When a copper adatom on cobalt (10-10) is calculated with RPBE, the adatom–Co bond length (shortest) at the lowest-barrier diffusion transition state is 2.28 Å, the height above the topmost atom of the clean surface at the saddle point of the lowest-barrier hop is 1.50 Å, the QTAIM (Bader) charge at the saddle point of the lowest-barrier hop is -0.02 e and the absolute value of the Hirshfeld-projected spin moment on the adatom, easiest-hop TS is 0.07 μ_B.